Computed values

Bi on Zn's site in wurtzite ZnO (space group P63mc) (charge +2, spin 1/2, about C3v symmetry, nucleus: Zn with 4 O at 1.92 to 2.05 Å, 2.05 Å from the atom with the most spin, mean of 6 alike) was studied in HSE (remark: the isotropic part lacks core polarization), where its ⁶⁷Zn HFC tensor eigenvalue of least magnitude equals -2.19 MHz, its middle ⁶⁷Zn A-tensor principal value (ordered by magnitude) equals -3.02 MHz and its ⁶⁷Zn A-tensor principal value (largest by magnitude) equals -3.37 MHz. Within HSE, Y on Hf's site next to interstitial H in monoclinic HfO2 (space group P21/c) (in its lowest form at each charge) (remark: the pair may not be bound; not checked against measurements) is found to have a minimum principal component of the elastic dipole tensor, charge state -2, Fermi level at the valence band maximum (positive for expansion) of 6.7 eV, an elastic dipole tensor, middle principal component, q = -2, EF at VBM, positive if the defect expands the lattice of 11.6 eV and a P_max(q = -2, EF = E_VBM), largest eigenvalue of the elastic dipole tensor (positive = expansion) of 18.8 eV.